DFT results

Formula & Space group & System & Theory & Remark & Result \\
\hline
3C-SiC & F$\bar{4}$3m & Ca$_{Si}$, defect charge -1, spin moment 1 μ$_B$, 1×10²⁰ defects per cm³, phonon-electron scattering not included & PBEsol (partly with r2SCAN force constants) + T-matrix and Boltzmann transport & the same calculation in r2SCAN missed its lab check on dopants that give free carriers; the defect's scattering is probably a little low; leaves out scattering by the defect's spin or reorientation; may not be converged in the phonon mesh; from a small supercell, whose images affect the defect strongly; sensitive to a small gap between the defect's levels & lattice thermal conductivity at 300 K (with only the defect's force-constant change) 180 W/(m K) \\
β-Ga$_2$O$_3$ & - & Fe$_{Ga}$, octahedral Ga site, neutral, 5 unpaired electrons, 1e20 defects/cm³, axes b < c < a & HSE06 (partly with r2SCAN force constants) + T-matrix and Boltzmann transport & the same calculation in r2SCAN missed its lab check; leaves out scattering by the defect's spin or reorientation; the change in the bonds probably reaches beyond the atoms calculated & lattice thermal conductivity at 300 K (along a) 12.2 W/(m K); lattice thermal conductivity at 300 K (along b) 19.8 W/(m K); lattice thermal conductivity at 300 K (perpendicular to a and b) 16.4 W/(m K) \\
diamond cubic Si & - & substitutional vanadium dopant, charge state -1, 2 unpaired electrons, free-carrier scattering neglected, defect concentration 1 × 10²⁰ cm⁻³ & r2SCAN + T-matrix and Boltzmann transport & this method missed its lab check on dopants that give free carriers; leaves out scattering by the defect's spin or reorientation & lattice thermal conductivity at 300 K (with only the defect's mass change) 132 W/(m K); lattice thermal conductivity at 300 K (with only the defect's force-constant change) 94.4 W/(m K) \\
hexagonal GaN & - & Zn$_{Ga}$, -1 charge state, 1 × 10²⁰ defects per cm³, excluding phonon scattering by free carriers & PBEsol (partly with r2SCAN force constants) + T-matrix and Boltzmann transport & the same calculation in r2SCAN missed its lab check on dopants that give free carriers; the defect's scattering is probably a little low & lattice thermal conductivity at 300 K (perpendicular to c) 179 W/(m K); lattice thermal conductivity at 300 K (along c) 177 W/(m K) \\
c-BAs & - & Y$_{B}$, zero net charge, vacancy-interstitial-type complex with yttrium off-center, concentration 1x10^20 cm^-3 & HSE06 (partly with r2SCAN force constants) + T-matrix and Boltzmann transport & the same calculation in r2SCAN missed its lab check; from a small supercell, whose images affect the defect strongly & lattice thermal conductivity at 300 K (free paths limited by boundaries to 20 nm) 15.5 W/(m K); lattice thermal conductivity at 300 K (free paths limited by boundaries to 100 nm) 31.8 W/(m K); lattice thermal conductivity at 300 K (free paths limited by boundaries to 1000 nm) 49.6 W/(m K) \\
cubic BN & - & As$_{N}$, q = +2, without phonon-carrier scattering & r2SCAN + T-matrix and Boltzmann transport & this method missed its lab check on dopants that give free carriers; the defect's scattering is probably a little low; rough, as it's largely extrapolated to long waves; rough, as its electronic state depends on the k-points; the force constants are rough & lattice thermal conductivity at 300 K (1e21 defects/cm³) 66.5 W/(m K) \\
diamond (C) & - & La$_{C}$, q = +1, without phonon-carrier scattering & PBEsol (partly with r2SCAN force constants) + T-matrix and Boltzmann transport & the same calculation in r2SCAN missed its lab check on dopants that give free carriers; rough, as it's largely extrapolated to long waves; from a small supercell, whose images affect the defect strongly & lattice thermal conductivity at 300 K (1e21 defects/cm³) 88.4 W/(m K) \\
MgO & Fm-3m & B on Mg's site, charge -1, B relaxed off the site, no free-carrier scattering, 1e20 defects/cm³ & PBEsol (partly with r2SCAN force constants) + T-matrix and Boltzmann transport & the same calculation in r2SCAN missed its lab check on dopants that give free carriers; the defect's scattering is probably a little low & lattice thermal conductivity at 300 K (with only the defect's force-constant change) 36.1 W/(m K) \\
zinc-blende GeSi & F-43m & Mg on Ge's site, ordered model, charge -2, no free-carrier scattering, 1e20 defects/cm³ & PBEsol (partly with r2SCAN force constants) + T-matrix and Boltzmann transport & the same calculation in r2SCAN missed its lab check on dopants that give free carriers; the change in the bonds probably reaches beyond the atoms calculated; the real, disordered material conducts heat much less well & lattice thermal conductivity at 300 K (with only the defect's mass change) 80.3 W/(m K); lattice thermal conductivity at 300 K (with only the defect's force-constant change) 43.0 W/(m K) \\
beta-Si$_3$N$_4$ & P6$_3$/m & Y$_{Si}$, defects of charge -1, no scattering by free electrons or holes, mean over crystal directions & HSE06 (partly with r2SCAN force constants) + T-matrix and Boltzmann transport & the same calculation in r2SCAN missed its lab check on dopants that give free carriers; the defect's scattering is probably a little low; rough, as it's largely extrapolated to long waves; this method makes the pure crystal's conductivity far too high & lattice thermal conductivity at 300 K (1e21 defects/cm³) 17.9 W/(m K) \\
ZnInGaO$_4$ & R3m & W$_{Ga}$, modeled as ordered, 1 x 10^20 defects per cm^3 of charge +3, ignoring phonon scattering by free carriers, mean over all directions & r2SCAN + T-matrix and Boltzmann transport & this method missed its lab check on dopants that give free carriers; the real, disordered material conducts heat much less well & lattice thermal conductivity at 300 K (with only the defect's mass change) 21.5 W/(m K) \\
2H-AlN & - & Li$_{i}$, direction-averaged, q = +1, n$_{def}$ = 1e20 cm⁻³, carrier-phonon scattering not included & PBEsol (partly with r2SCAN force constants) + T-matrix and Boltzmann transport & the same calculation in r2SCAN missed its lab check on dopants that give free carriers; the defect's scattering is probably a little low & lattice thermal conductivity at 300 K (with only the defect's force-constant change, as if it had no mass) 227 W/(m K) \\
zinc-blende AlAs & F$\bar{4}$3m & Si$_{i}$, +2 charge state, 1 × 10²⁰ defects per cm³, excluding phonon scattering by free carriers & r2SCAN + T-matrix and Boltzmann transport & this method missed its lab check on dopants that give free carriers; the defect's scattering is probably a little low & lattice thermal conductivity at 300 K (with only the defect's force-constant change, as if it had no mass) 29.2 W/(m K) \\
zinc-blende InAs & F$\bar{4}$3m & Ge$_{As}$, -1 charge state, 1 × 10²⁰ defects per cm³, excluding phonon scattering by free carriers & PBEsol (partly with r2SCAN force constants) + T-matrix and Boltzmann transport & the same calculation in r2SCAN missed its lab check on dopants that give free carriers; the change in the bonds probably reaches beyond the atoms calculated; the host's gap nearly or wholly closes in this functional & lattice thermal conductivity at 300 K (with only the defect's mass change) 20.8 W/(m K) \\
AlSb & F-43m & Sn on Sb's site, charge -1, no free-carrier scattering, 1e20 defects/cm³ & r2SCAN + T-matrix and Boltzmann transport & this method missed its lab check on dopants that give free carriers; the defect's scattering is probably a little low; the change in the bonds probably reaches beyond the atoms calculated & lattice thermal conductivity at 300 K (free paths limited by boundaries to 20 nm) 5.68 W/(m K); lattice thermal conductivity at 300 K (free paths limited by boundaries to 100 nm) 15.2 W/(m K); lattice thermal conductivity at 300 K (free paths limited by boundaries to 1000 nm) 35.0 W/(m K) \\
zinc-blende GaAs & F-43m & Gd on Ga's site, neutral, 1e20 defects/cm³ & PBEsol (partly with r2SCAN force constants) + T-matrix and Boltzmann transport & the same calculation in r2SCAN missed its lab check; from a small supercell, whose images affect the defect strongly & lattice thermal conductivity at 300 K (with only the defect's mass change) 25.3 W/(m K); lattice thermal conductivity at 300 K (with only the defect's force-constant change) 17.5 W/(m K) \\